Computed values

[r2SCAN on HSE06 geometries] monoclinic HfO₂, Ta at the Hf position adjacent to a H interstitial, charge -1, spin 1/2, about C1 symmetry, nucleus: O with 2 Hf at 2.02 to 2.12 Å and 1 Ta at 2.07 Å, 2.07 Å from the atom with the most spin (remark: in a test radical the isotropic part was over 25% off the all-electron value): isotropic ¹⁷O hyperfine coupling a = 0.91 MHz, axial ¹⁷O hyperfine coupling b (A∥ = a + 2b) = -2.70 MHz
[PBEsol on HSE06 geometries] monoclinic ZrO2 in P21/c, Ni on Zr's site, charge +2, spin 1, about C1 symmetry, nucleus: O with 1 Ni at 1.92 Å and 2 Zr at 2.38 to 2.55 Å, with the most spin (remark: a lower, rearranged state exists): isotropic ¹⁷O hyperfine coupling a = -14.9 MHz, axial ¹⁷O hyperfine coupling b (A∥ = a + 2b) = -36.9 MHz, quadrupole coupling eQVzz/h of ¹⁷O = -4.41 MHz, net spin on the atom (in its Voronoi cell) = 0.728 electrons